Crystal & Space group & Functional & Result \\
\hline
orthorhombic Na₂TeO₄ (sodium tellurate) & No. 55 & DFT-r2SCAN & electronic permittivity 3.04; lowest optical vibration at Γ 82 cm⁻¹; highest vibration at Γ, with the longitudinal shift 811 cm⁻¹; lowest polar vibration 89 cm⁻¹; static birefringence 1.69 \\
Na4O(NO2)2 & Fmmm & r2SCAN+rVV10 & density 2.24 g/cm³; energy above competing phases 72 meV/atom; cohesive energy 3.63 eV/atom \\